Computed values

Q: What does DFT-r2SCAN give for melt-quenched amorphous Al₀.₄Si₀.₃Y₀.₃O₁.₃₇N₀.₁₈₇ (remark: a learned potential made the glass)?
A: The static dielectric constant is 10.1.

Q: What does DFT-r2SCAN give for melt-quenched amorphous Si₀.₅₁Al₀.₃₈Ca₀.₁₁O₀.₈₃₂N₀.₅₇₈ (remark: a learned potential made the glass)?
A: The static dielectric constant is 8.44.

Task: estimate the DFT-r2SCAN result for amorphous As30Sb24Te26Se20 (remark: a learned potential made the glass).
Answer: static dielectric constant 28.1

Q: What does DFT-r2SCAN give for amorphous Ta43Zr35La22 oxide (remark: a learned potential made the glass)?
A: The static dielectric constant is 23.3.

Q: What does DFT-r2SCAN give for amorphous Hf57Al26Ba17 oxynitride with 49% N (remark: a learned potential made the glass)?
A: The static dielectric constant is 16.4.

Q: What does DFT-r2SCAN give for melt-quenched amorphous 44Y₂O₃·31Al₂O₃·25Ta₂O₅ (remark: a learned potential made the glass)?
A: The static dielectric constant is 15.9.

Task: estimate the DFT-r2SCAN result for melt-quenched amorphous 61.4SiO₂·16.9CaO·15.9TiO₂·5.8Al₂O₃ (remark: a learned potential made the glass).
Answer: static dielectric constant 7.07

Task: estimate the DFT-r2SCAN result for melt-quenched amorphous Hf₀.₆₈Si₀.₃₂O₁.₄₀₅N₀.₃₉₆ (remark: a learned potential made the glass).
Answer: static dielectric constant 15.1

Task: estimate the DFT-r2SCAN result for melt-quenched amorphous 31HfO₂·14.9Al₂O₃·27.6TiO₂·26.4SiO₂ (remark: a learned potential made the glass).
Answer: static dielectric constant 12.7

Task: estimate the DFT-r2SCAN result for amorphous Ge5Se50Te45 (remark: a learned potential made the glass).
Answer: static dielectric constant 22.2

Task: estimate the DFT-r2SCAN result for amorphous In57Zn26Sn11W6 oxide (remark: a learned potential made the glass).
Answer: static dielectric constant 15.8

Q: What does DFT-r2SCAN give for amorphous Ge26Ga8Te66 (remark: a learned potential made the glass)?
A: The static dielectric constant is 23.3.

Task: estimate the DFT-r2SCAN result for melt-quenched amorphous 90.5In₂O₃·9.5MgO (remark: a learned potential made the glass).
Answer: static dielectric constant 15.3

Q: What does DFT-r2SCAN give for melt-quenched amorphous 24.2Al₂O₃·40.3GeO₂·25.5ZrO₂·10.1La₂O₃ (remark: a learned potential made the glass)?
A: The static dielectric constant is 13.8.

Task: estimate the DFT-r2SCAN result for melt-quenched amorphous Si₀.₇₂B₀.₂Al₀.₀₈O₀.₈₁₇N₀.₆₉₆ (remark: a learned potential made the glass).
Answer: static dielectric constant 5.78

Q: What does DFT-r2SCAN give for melt-quenched amorphous 63HfO₂·30SiO₂·7MgO (remark: a learned potential made the glass)?
A: The static dielectric constant is 12.1.

Q: What does DFT-r2SCAN give for melt-quenched amorphous Ga₂₂Ge₃₁Te₄₇ (remark: a learned potential made the glass)?
A: The static dielectric constant is 21.2.

Task: estimate the DFT-r2SCAN result for melt-quenched amorphous 53HfO₂·35BaO·12ZrO₂ (remark: a learned potential made the glass).
Answer: static dielectric constant 16.7

Q: What does DFT-r2SCAN give for melt-quenched amorphous Ge₂₁Sb₁₀Te₃₆Se₃₃ (remark: a learned potential made the glass)?
A: The static dielectric constant is 21.8.

Task: estimate the DFT-r2SCAN result for melt-quenched amorphous 49.5In₂O₃·37.4Al₂O₃·13.1SnO₂ (remark: a learned potential made the glass).
Answer: static dielectric constant 14.8

Q: What does DFT-r2SCAN give for amorphous Hf67Y33 oxynitride with 28% N (remark: a learned potential made the glass)?
A: The static dielectric constant is 20.8.

Task: estimate the DFT-r2SCAN result for melt-quenched amorphous Ga₁₃Ge₅As₁₃Te₆₉ (remark: a learned potential made the glass).
Answer: static dielectric constant 24.6

Task: estimate the DFT-r2SCAN result for melt-quenched amorphous Ge₄₆Se₅₄ (remark: a learned potential made the glass).
Answer: static dielectric constant 17.8

Task: estimate the DFT-r2SCAN result for amorphous In59Sn27Ga14 oxide (remark: a learned potential made the glass).
Answer: static dielectric constant 14.9